DFT results

ZnInGaO4 (IGZO) [R3m], Re incorporated on the Zn sublattice (ReZn)
functional: DD-RSH-CAM
remark: spin-orbit coupling matters here, and is left out; less sure for a partly filled d or f shell; an unsure finite-size correction; the carriers may be the host's own; a charge may not be stable; the host's gap may be too wide
charge-state transition level (5+/4+) referenced to the VBM: 0.85 eV
charge-state transition level (5+/4+) under the CBM: 3.61 eV

α-cristobalite SiO2(101) with 4.9 single silanols per nm², reaction OH* + CF3COOH → O2CCF3* + H2O (surface group's replacement), 1.63 nm² cell
functional: rev-vdW-DF2//r²SCAN+rVV10
remark: not checked against measurements
adsorption energy before reaction (negative if bound): -0.82 eV
ΔE_rxn from the separated reactants to the separated products: 0.13 eV
overall reaction energy at the best site found, separated reactants to separated products: 0.06 eV
energy of reaction from isolated reactants to adsorbed products, before any product desorbs: -0.35 eV
desorption energy of the gaseous product: 0.48 eV